Calculations on Fr4Mg2OSe3 (Cm, no. 8) with r2SCAN yield a formation energy of -1.51 eV/atom.

With PBEsol+SOC, we obtain for CoFePdV (Pmmm, no. 47) (remark: doubtful) a net magnetic moment of 0.46 μB/atom.

With PBEsol, we obtain for F2HfTe (Pmmn, no. 59) a median energy of the optical transitions of 3.731 eV.

Calculations on Cd2CuV (P4/mmm, no. 123) with LDA yield a net magnetic moment of 0.00 μB/atom.

With r2SCAN, we obtain for CuPdZr2 (P4/mmm, no. 123) (under uniaxial strain of +2% in the [110] direction) a volume of 18.0 Å³/atom.

With evGW0@PBEsol, we obtain for BaCaHSb (P63mc, no. 186) a calculated band gap of 2.62 eV.

Calculations on Sr2RuFeO6 (C2/m) (+1% uniaxial strain along [100]) with HSE06 yield a volume of 12.1 Å³/atom.

With r2SCAN, we obtain for AgCuF6 (P312, no. 149) (shear strain of +3.6% between the [1-100] and [0001] directions) an energy relative to the unstrained cell of 2.192 meV/atom and a shear stress of 1.635 GPa.

With r2SCAN, we obtain for Ca2GaIrO6 (C2/m, no. 12) (under biaxial strain of +1.5% in the (010) plane) a lattice constant a of 9.537 Å, a lattice constant b of 5.347 Å, a lattice constant c of 5.568 Å, a density of 6.301 g/cm³, a mean distance to the nearest neighbour of 2.050 Å and a shortest distance from Ir to its first shell of neighbours of 1.974 Å.

With optB88-vdW, we obtain for AlCr3Pt12 (P4/mmm, no. 123) a net magnetic moment of 0.48 μB/atom.

Calculations on Ni2In-type BaF2 with r2SCAN yield a lattice constant a of 4.400 Å, a lattice constant c of 5.989 Å, a density of 5.799 g/cm³, a mean distance to the nearest neighbour of 2.676 Å, a shortest distance from Ba to its first shell of neighbours of 2.540 Å and a longest distance from Ba to its first shell of neighbours of 2.540 Å. Experiment gives BaF2 (Fm-3m) a density of 4.9 g/cm³.

With r²SCAN+rVV10, we obtain for MoS5SeSn2 (P3m1, no. 156) a volume of 21.8 Å³/atom.